DFT results

With r²SCAN, we obtain for CaBiF6 [R-3] a net spin moment of 0.00 μB per atom.